Calculated properties

rev-vdW-DF2//r2SCAN+rVV10 run on bare Ru(0001), reaction HfCp2Cl2 → Hf(C5H5)2Cl* + Cl* (HfCp2Cl2 = dichlorobis(cyclopentadienyl)hafnium) at a full inhibitor layer of bis(dimethylamino)dimethylsilane (bound by SiMe2(NMe2)2 → SiC6H17N2* + ½ H2; 1.9 per nm²), 1.57 nm² cell (remark: not checked against measurements; an unconfirmed saddle; its electronic state is in doubt; the inhibitors move aside, over an unknown barrier) finished: apparent activation energy relative to the separated reactants = 0.77 eV, reaction barrier from the adsorbed state = 1.34 eV, shift of the transition-state energy by the inhibitor, inhibited less uninhibited surface, each at its best site = 2.49 eV
r²SCAN run on zinc-blende InP (F-43m), Mg on In's site, charge -1 finished: Mg off-centering distance d_off = 0.00 Å
PBE0-D3(BJ) run on gaseous TaF5(NCMe), NCMe: acetonitrile finished: μ = 8.39 D, HOMO level = -10.80 eV, theoretical H-L gap = 9.13 eV, zero-point vibrational energy = 152.9 kJ mol⁻¹, S° at T = 298 K = 447 J/(mol K), wavenumber of the strongest IR-active mode in the harmonic approximation = 645 cm⁻¹
r²SCAN run on wurtzite GaN (P63mc), Mn on Ga's site next to a vacancy of Ga, net spin 5 μB at charge 0 and 4 μB at charge -1 (remark: the spin is unsure; this method missed its lab check) finished: charge-state transition level (0/-1) referenced to the VBM = 0.97 eV, charge-state transition level (0/-1) under the CBM = 1.40 eV